Computed values

Crystal, System, Theory, Remark, Result
otherwise H-covered Si(001)-2×1, "band of the Ge-Si stretch of SiH2 bonded to Cl and Ge (one mode per cell) at the reacting site after the step SiH2Cl2(g) → SiH2Cl* + Cl* (at neighbouring atoms of two dimers in one row (bare Ge and bare Ge)), 2.4 nm² cell", rev-vdW-DF2, the product may have lower forms, mean bond length ⟨r⟩ of the stretching bonds 2.396 Å
"SiO₂ (amorphous, surface OH: 4.1 nm⁻²)", "band of the O-H stretch of hydrogen-bonded OH bonded to Si (one mode per cell) at the reacting site before the step O-H* + Si(nPr)(OMe)3 → O-Si(nPr)(OMe)2* + MeOH, cell area 1.5 nm²", r2SCAN+rVV10, "one small patch, and a learned potential made the glass", mean bond length ⟨r⟩ of the stretching bonds 0.972 Å; bond-parallel Cartesian force constant k∥ between the two bonded atoms 44.5 eV/Å²; hydrogen-bonded H···O separation 1.90 Å